DFT results

| Crystal | Space group | System | Functional | Remark | (+2/0) CTL above the VBM [eV] | (+2/0) CTL below the CBM [eV] |
|---|---|---|---|---|---|---|
| cubic ordered In0.25Al0.75P | No. 215 | interstitial magnesium, an ordered alloy | r²SCAN with HSE06 band edges | a lower state may be missing; the host's gap may be too narrow; the guest may have taken a host atom's site | 2.15 | 0.26 |